First-principles data

According to rVV10, a neutral Se vacancy (site 2 of 5) in Hf3Ti2Se10 (space group P-3m1) (45-atom cell) has an average DOS within approximately ±0.4 eV of the Fermi level of 0.358 states/eV per atom.
At the DFT-r2SCAN level, CoAg4Cu3 (space group P3m1) shows an average DOS within approximately ±0.4 eV of the Fermi level of 0.377 states/eV per atom, a spin polarisation near the Fermi level of -28.79 % and a largest atomic spin magnetic moment of 2.023 μ_B.